crystal & symmetry & case & functional & remark & A$_{iso}$(¹⁷⁷Hf) [MHz] & ¹⁷⁷Hf anisotropic hyperfine parameter b (A∥ = a + 2b) [MHz] \\
\hline
monoclinic HfO2 & P21/c & Si on Hf's site next to interstitial O, charge -1, spin 1/2, about C1 symmetry, nucleus: Hf with 7 O at 2.04 to 2.27 Å, 2.14 Å from the atom with the most spin & hybrid DFT (HSE06) & this charge is never the stable one; the isotropic part lacks core polarization & -9.06 & -0.55 \\